DFT results

A surface Si atom (bonded to 3 Si, and to Cl of the adsorbate; 0.5 Å below the adsorbate-free surface's top heavy atom) beside intact adsorbed MoO2Cl2 on clean Si(100)-p(2×2) with buckled dimers (adsorbed at an areal density of 0.85/nm²) was studied in PBEsol ΔSCF on r2SCAN+rVV10 geometries (remark: its lab check passed, but had no case like this; at best metastable, as a reacted form is lower), where its Si 2p3/2 core ionization energy (relative to the vacuum level of the surface with no adsorbate, calibrated using one experimental peak) equals 105.12 eV and its silicon 2p3/2 core-electron binding energy shift (ΔCEBE) from the same level in the substrate equals 0.78 eV.